DFT-r2SCAN predicts that CdHgS2 (C2) (+2.4% equibiaxial strain in (010)) has a volume of 23.5 Å³ per atom.

DFT (LDA) predicts that CuZnAs (P63mc) (+1.6% equibiaxial strain in (11-20)) has a volume of 17.4 Å³ per atom.

EAM (force field) predicts that Ti2Ag (I4/mmm) (uniaxial strain ε = -0.5% along [001]) has a volume of 17.9 Å³ per atom.

DFT-PBEsol gives ZrRhAl5 (P4/mmm) a volume of 16.7 Å³ per atom.

r²SCAN+D3(BJ) predicts that HfZr2Se6 (P-31m) has a volume of 25.4 Å³ per atom.

WC gives BeCdSe2 (P-4m2) (+1% equibiaxial strain in (001)) a volume of 22.2 Å³ per atom.

DFT-PBEsol predicts that W5Nb3 (Pm) has a volume of 16.6 Å³ per atom.

DFT-r2SCAN predicts that TaV4W (F-43m) has a volume of 14.5 Å³ per atom.

r²SCAN+D3(BJ) gives Ca3Ga2As4 (C2/c) a volume of 23.8 Å³ per atom.

HISS predicts that WGa (Cmcm) has a volume of 15.0 Å³ per atom.

DFT-PBEsol gives LaFe2Ga2 (I4/mmm) a volume of 17.3 Å³ per atom.

optB86b-vdW gives MgCd4Te5 (I-4m2) a volume of 34.9 Å³ per atom.